Simulation summary

a free-standing (101) film of 8 cation layers cut from polar orthorhombic (Pca21) HfO2, polar axis c, 1×2 cell, with 1 × (F⁻ added on the positive face and O replaced by F on the negative face) per 73 Å² cell
functional: PBEsol on r2SCAN+rVV10 geometries
remark: not checked against measurements; includes the effect of the field from its faces' net charge; the bare film is only metastable
formation energy per surface charge pair from the bare film and HF, with H2O as byproduct (negative values are favorable): -4.603 eV